| crystal | symmetry | method | result |
|---|---|---|---|
| LiAgTeBr6 | R3 | rVV10 | shear modulus (Hill average) 8.47 GPa; Young's modulus (Hill average) 22.21 GPa; highest zone-centre vibration of the computed cell 222.7 cm⁻¹; energy of mixing from Ag2TeBr6 and Li2TeBr6 in the R-3 structure 4.294 meV/atom; Poisson's ratio (Hill average) 0.311 |
| Ag2CdSiSeTe3 | Cm | PET-OMat-S (machine-learned potential) | shear modulus (Hill average) 14.11 GPa; Young's modulus (Hill average) 37.89 GPa; Poisson's ratio (Hill average) 0.343; longitudinal speed of sound in a polycrystal 3.272 km/s; transverse speed of sound in a polycrystal 1.601 km/s; elastic Debye temperature 170.7 K |
| hexagonal Al$_{2}$CuIr | P$\bar{6}$m2, No. 187 | MACE-MPA-0 (machine-learned potential) | shear modulus (Hill average) 67.75 GPa; Young's modulus (Hill average) 175.1 GPa; elastic constant C11 217.7 GPa; elastic constant C12 82.74 GPa; elastic constant C13 106.7 GPa; elastic constant C33 246.5 GPa |
| kesterite SnAg$_{2}$CdS$_{4}$ | - | PET-OMat-S (machine-learned potential) | shear modulus (Hill average) 14.76 GPa; Young's modulus (Hill average) 40.32 GPa; elastic constant C11 62.04 GPa; elastic constant C12 45.01 GPa; elastic constant C13 43.95 GPa; elastic constant C33 60.30 GPa |
| ZrTiZn | I4mm | PET-OMat-S (machine-learned potential) | shear modulus (Hill average) 45.81 GPa; Young's modulus (Hill average) 118.7 GPa; elastic constant C11 147.0 GPa; elastic constant C12 62.44 GPa; elastic constant C13 81.83 GPa; elastic constant C33 127.0 GPa |
| orthorhombic ZnMgGeO$_{4}$ | Imma, No. 74 | rigid-ion Morse (force field) | shear modulus (Hill average) 87.95 GPa; Young's modulus (Hill average) 226.3 GPa; highest zone-centre vibration of the computed cell 883.5 cm⁻¹; energy of mixing from Mg2GeO4 and Zn2GeO4 in the Fd-3m structure 1.143 meV/atom; Poisson's ratio (Hill average) 0.286; longitudinal speed of sound in a polycrystal 7.473 km/s |
| orthorhombic AuCuPd$_{8}$ | Cmmm, No. 65 | EAM (force field) | shear modulus (Hill average) 46.73 GPa; Young's modulus (Hill average) 129.1 GPa; highest zone-centre vibration of the computed cell 209.3 cm⁻¹; energy of mixing from Pd4Cu and Pd4Au in the I4/mmm structure -13.59 meV/atom; Poisson's ratio (Hill average) 0.382; longitudinal speed of sound in a polycrystal 4.409 km/s |
| monoclinic Be$_{3}$CdS$_{2}$Te$_{2}$ | Pm, No. 6 | PET-MAD-S 1.6 (machine-learned potential) | shear modulus (Hill average) 32.52 GPa; Young's modulus (Hill average) 83.12 GPa; Poisson's ratio (Hill average) 0.278; longitudinal speed of sound in a polycrystal 4.832 km/s; transverse speed of sound in a polycrystal 2.680 km/s; elastic Debye temperature 322.0 K |